Simulation summary

HSE06+D3(BJ) predicts that Hf2SnS3Se3 in P3m1 has a calculated band gap of 0.81 eV.
r²SCAN+SOC predicts that In2Ga3N4Sb in R3m has a DOS near EF (about ±0.2 eV) of 0.109 states/eV per atom.
r²SCAN+D3(BJ)-ATM predicts that SrRhSn in P4/nmm has a DOS near EF (about ±0.4 eV) of 0.708 states/eV per atom.
MACE-MPA-0 (machine-learned potential) predicts that Cu5Ga in Cmmm has a Hill shear modulus of 42.93 GPa, an aggregate Young's modulus Y (VRH) of 115.5 GPa, a Hill-averaged Poisson ratio of 0.345, an aggregate compressional wave velocity VP of 4.586 km/s, a transverse sound velocity vt of the polycrystalline aggregate of 2.232 km/s and a Debye temperature ΘD from the average sound velocity of 322.2 K.